Simulation summary

## monoclinic AlIn2GaP3Sb [Pm], under biaxial strain of +0.8% in the (001) plane
r2SCAN results
strain-induced change in total energy: 1.490 meV per atom
mean biaxial stress (tension positive): 1.175 GPa

## orthorhombic Fe4Co3PdB4 [Amm2], shear strain of +1.8% between the [100] and [010] directions
PET-OMat-S (machine-learned potential) results
strain-induced change in total energy: 0.938 meV per atom
shear stress τ: 1.796 GPa

## monoclinic La4SeS3O4 [Cm], under an applied pressure of 2 GPa
HSE06@PBE results
computed min. direct gap: 2.832 eV

## tetragonal KAg2PO4 [I-42m]
PBEsol results
electron band mass: 0.39 m_0

## monoclinic Ge3Sn2Se2Te3 [C2/m]
PET-OMat-S (machine-learned potential) results
arithmetic mean of the Voigt and Reuss shear moduli: 22.93 GPa
VRH-averaged elastic modulus E: 57.92 GPa
ν_VRH: 0.263
longitudinal acoustic velocity (polycrystalline average): 3.451 km s⁻¹
transverse wave speed c_T in a polycrystalline solid: 1.957 km s⁻¹
Debye temperature from elastic constants: 214.3 K

## rhombohedral TiTa5Ge3 [R3], +1.6% biaxial strain parallel to (0001), zero out-of-plane strain
PET-OMat-S (machine-learned potential) results
strain-induced change in total energy: 8.731 meV per atom
mean biaxial stress (tension positive): 4.756 GPa

## BaCuPTe4 [I-4]
PBEsol results
incompressibility: 25 GPa

## rhombohedral YAlCO [R-3m]
HSE06 results
electron band mass: 0.40 m_0

## SnVF5 [Immm], no spin
LDA results
density of states within about 0.4 eV of the Fermi energy: 0.920 states/eV per atom

## orthorhombic HgZnSn2Sb4 [Aem2]
GAM results
density of states within about 0.4 eV of the Fermi energy: 0.129 states/eV per atom

## trigonal TiSn2S2Se4 [P3m1], under an applied pressure of 3 GPa
r²SCAN+rVV10 results
cell volume per atom: 22.2 A^3/atom

## triclinic Mg2CuInSe4 [P1], P1 atomic arrangement with 54% mixed pairs
PBEsol results
ΔH_f: -0.77 eV/atom